First-principles data

C1 Cr3 N4 Ta2 (Amm2) by DFT (PBE) => density of states N(E) averaged over approximately EF ± 0.2 eV 0.390 states/eV per atom, degree of spin polarisation around EF 6.50 %, highest spin moment of any atom 0.570 μB